| Formula | Space group | Case | Theory | Result | experiment |
|---|---|---|---|---|---|
| ZnZr3N | Pmmm | - | r²SCAN+rVV10 | enthalpy of formation -0.88 eV atom⁻¹ | - |
| monoclinic AgAlAuInS2Se2 | No. 5 | - | MACE-MPA-0+D3(BJ) (machine-learned potential) | enthalpy of formation -0.50 eV atom⁻¹ | - |
| SrHfF6 | R-3m | - | RPA@r²SCAN | enthalpy of formation -3.99 eV atom⁻¹ | - |
| α-V2O5 | Pmmn | +0.5% biaxial strain in the (001) plane | DFT-r2SCAN | lowest zone-center optical phonon frequency (negative if imaginary) 65.98 cm-1; average high-frequency dielectric constant 5.072; n∞ (orientational average) 2.252 | unstrained V2O5 (Pmmn): electronic permittivity 4, refractive index 2.42 |
| Zn2AsN3 | Cmc21 | - | DFT-r2SCAN | electron effective mass 0.20 m₀ | - |
| monoclinic CuTe2Y | No. 10 | - | PET-OMat-S (machine-learned potential) | mean phonon thermal conductivity κph at a temperature of 300 K 1.534 W m-1 K-1; lattice thermal conductivity (κxx + κyy + κzz)/3 at 300 K with one isotope per element 1.538 W m-1 K-1 | - |
| monoclinic Ga2S5 | No. 12 | - | r²SCAN0 | calculated bandgap 2.97 eV | - |
| half-Heusler BiFeNb | - | - | DFT (LDA) | reciprocal of the direction-averaged inverse hole effective mass 0.926 m₀ | - |